compound & symmetry & system & theory & remark & result \\
\hline
monoclinic HfO2(010) between TiN(001) electrodes with 7.5 more O per nm² & - & N atom (bonded to 6 Ti at 2.08 to 2.25 Å; 2.8 Å from the defect's centre; 4.4 Å into the electrode from the electrode's other outer plane) at an N vacancy (4.4 Å into the electrode from the electrode's outer plane) in a stack & r2SCAN ΔSCF & atoms' shifts narrowly missed their lab check; one small model of the interface & N 1s core-level shift relative to the same atom in the defect-free structure -0.05 eV \\
hydroxylated m-HfO$_2$(-111) surface with terminal OH, bridging OH and H$_2$O coverages of 2.3, 2.3 and 2.3 nm⁻² & - & N atom (in C6H18N3Sn; bonded to 2 C and Sn, and to Hf of the surface) of the adsorbed product of the step O-H* + Sn(NMe2)4 → O-Sn(NMe2)3* + HNMe2, adsorbed at an areal density of 0.76/nm² & r2SCAN ΔSCF on r2SCAN+rVV10 geometries & not checked against measurements; the product may have lower forms & N 1s core-level shift (CLS) referenced to N with 2 C and one Sn as bonded neighbors in the isolated Sn(NMe2)4 molecule -0.35 eV; N 1s BE shift (initial-state only, vs. N bound to 2 C and Sn in TDMASn gas) 0.83 eV; final-state component of the N 1s XPS shift relative to N with 2 C and Sn neighbors in gaseous tetrakis(dimethylamido)tin -1.18 eV \\
bare, unpassivated (001) surface of the C54 polymorph of TiSi$_2$ & - & N atom (bonded to 2 C and Hf, and to Ti of the surface; one of 2 alike) of intact adsorbed Hf(NEtMe)4, adsorbed at an areal density of 0.64/nm² & PBEsol ΔSCF on r2SCAN+rVV10 geometries & not checked against measurements; the thin slab distorts; the surface is metastable, as it has a lower form & core-level N 1s binding-energy shift (relative to N bonded to 2 C and Hf in gaseous Hf(NEtMe)4, after adding the adsorbate-free surface's work function) -0.63 eV \\
Si$_3$N$_4$/GaN (polar faces) & - & N atom (bonded to 1 H at 1.02 Å and 2 Si at 1.69 to 1.72 Å; 2.8 Å from the defect's centre; 2.8 Å into the amorphous Si3N4 from the interface at the Ga face (0001) of GaN) at an N dangling bond (backed by two Si and one Ga) (charge -1; 1.1 Å into the amorphous Si3N4 from the interface at the Ga face (0001) of GaN) in a stack & HSE06 ΔSCF & atoms' shifts narrowly missed their lab check; one small model of the interface; includes this model's interface dipole & N 1s binding energy shift referenced to the average in the interior of defect-free GaN -0.32 eV \\
OH/H$_2$O-terminated GaN(0001) (3:1, one adsorbate on each top Ga atom) & - & N atom (in C5H16NSi, which has no bond to the surface; bonded to H, 2 C and Si; donating an H bond to O) of reacted SiMe3(NMe2) (turned into C5H16NSi (with H from the slab, with no bond to the surface)), adsorbed at an areal density of 0.95/nm² & HSE06 ΔSCF on r2SCAN+rVV10 geometries & not checked against measurements; the slab has an unscreened polarization field; the surface is metastable, as it has a lower form; other products may be lower & N 1s core-electron binding energy (CEBE) relative to that of N with 2 C and one Si as bonded neighbours in the free Me3SiNMe2 molecule 2.60 eV \\
Al$_2$SiO$_5$-covered GaN(0001) & - & N atom (bonded to 3 Ga at 1.90 to 1.92 Å and 1 Al at 2.06 Å; 3.3 Å from the defect's centre; 1.0 Å into the GaN from the interface at the N face (000-1) of GaN) at an N dangling bond (backed by three Ga) with S in place of the N (charge 0; 0.6 Å into the GaN from the interface at the N face (000-1) of GaN) in a stack & HSE06 ΔSCF & atoms' shifts narrowly missed their lab check; one small model of the interface & N 1s binding energy shift referenced to the average in the interior of defect-free GaN -0.66 eV \\
beta-N$_4$Si$_3$ & P6$_3$/m & $\mathrm{Au_{Si}}$, charge -3, atom: N with 2 Si at 1.62 Å and 1 Au at 2.46 Å, 2.5 Å from the defect & r2SCAN ΔSCF & such values missed their lab check & N 1s binding energy shift with respect to the corresponding site in the pristine bulk -3.70 eV; N 1s core-level binding energy shift relative to the average over N sites in the perfect crystal -4.00 eV; initial-state contribution to the N 1s core-level shift relative to the same site in the perfect crystal -3.43 eV; final-state contribution to the N 1s core-level shift relative to the same site in the perfect crystal -0.27 eV \\
α-cristobalite SiO$_2$(101) slab with single (Q3) silanols at a coverage of 4.9 nm⁻² & - & N atom (in F4H3N2W; bonded to 2 H, N and W) of the adsorbed product of the step O-WF5* + N2H4 → O-WF4(NHNH2)* + HF (earlier: WF6 binds at O-H and loses F as HF), adsorbed at an areal density of 0.61/nm² & HSE06 ΔSCF on r2SCAN+rVV10 geometries & not checked against measurements; the product may have lower forms & BE(N 1s) − BE(N 1s, N bonded to 2 H and N in N$_2$H$_4$ gas) 1.82 eV \\